## [SnCl2(OH)3(H2O)]- (solvent: water), oct., spin mult. 1
ωB97M-V/SMD//B3LYP-D4 with no outer waters results
lowest Wiberg bond order from Sn to Cl: 0.56
highest Wiberg bond order from Sn to Cl: 0.61
lowest Wiberg bond order from Sn to hydroxide: 0.57
highest Wiberg bond order from Sn to hydroxide: 0.58
Wiberg bond order from Sn to water: 0.23